Simulation summary

At the PBEsol level, KNaLiSb [No. 160] (remark: without LO-TO splitting) shows a top zone-centre optical mode of 305 cm⁻¹. According to PBEsol, PbTe3 [P4/mmm] (remark: without LO-TO splitting) has a top zone-centre optical mode of 137 cm⁻¹. At the HSE06 level, Sr2Se3 [No. 109] (under 2 GPa) (remark: without LO-TO splitting) shows a top zone-centre optical mode of 274 cm⁻¹. At the r2SCAN level, GaAl2P2As [Imm2] (remark: without LO-TO splitting) shows a top zone-centre optical mode of 438 cm⁻¹.